First-principles data

Crystal  Space group  Theory  Result  measured
iron(III) tantalate  I4<sub>1</sub>md  PBE  formation energy per atom -2.14 eV per atom  -
Na-Au-Ga compound NaAu<sub>2</sub>Ga<sub>2</sub>  I4/mmm  r2SCAN  V/N 20.5 Å^3/atom  -
lithium lanthanum sulfide LiLaS<sub>2</sub>  R-3m  HSE06  computed E<sub>g</sub> (direct) 3.60 eV  -
KHSeO4  P21/c  r2SCAN+rVV10  formation energy per atom -1.21 eV per atom  -
ordered Cs<sub>0.25</sub>K<sub>0.25</sub>Li<sub>0.5</sub>Cl  I-4  r2SCAN+rVV10  V/N 27.0 Å^3/atom  -
monoclinic zirconium molybdate  C2/c  r2SCANh  computed E<sub>g</sub> (direct) 4.28 eV; mass per unit volume 4.78 g/cc; signed distance to the hull of all other phases (positive above) -12 meV per atom  density = 4.771 g/cm³ (monoclinic, powder, X-ray density, X-ray diffraction)
pyrochlore manganese pyroantimonate  -  r2SCAN  formation energy per atom -1.68 eV per atom  -
CsCl-type Mg<sub>0.5</sub>Hg<sub>0.5</sub>  -  PET-MAD corrected by r2SCAN  volumetric enthalpy of fusion (based on cold-crystal density) 0.76 kJ/cm³  -
SrB<sub>3</sub>O<sub>5</sub>Cl  P-42<sub>1</sub>m  r2SCAN  total magnetic moment per atom 0.00 μB per atom  -
α-rhodium sesquioxide  -  r2SCAN+rVV10  total magnetic moment per atom 0.00 μB per atom  -
scandium thorium sulfide Sc<sub>2</sub>ThS<sub>4</sub>  P2/m  r2SCAN  bulk modulus B 80 GPa  -
Li-Hg compound Li<sub>3</sub>Hg  Fm-3m  r2SCAN  formation energy per atom -0.28 eV per atom  -
rubidium manganese aluminum oxide RbMn<sub>2</sub>AlO<sub>6</sub>  P1  r2SCAN+rVV10  bulk modulus B 76 GPa  -
TcSI  I-4m2  r2SCAN+rVV10  mass per unit volume 6.10 g/cc; cohesive energy E<sub>c</sub> 4.12 eV per atom; total DOS at the Fermi energy 0.143 per eV per atom  -
cesium gold sulfide Cs<sub>12</sub>Au<sub>2</sub>S<sub>5</sub>  Imm2  PBE  V/N 51.9 Å^3/atom  -
rubidium beryllium cobalt selenide Rb<sub>2</sub>BeCo<sub>2</sub>Se<sub>4</sub>  P4<sub>2</sub>/nnm  r2SCAN  largest atomic magnetic moment 2.26 μB; magnetic polarization J 0.00 T; energy gain of the FM state over the most stable alternative spin configuration -120 meV per magnetic atom  -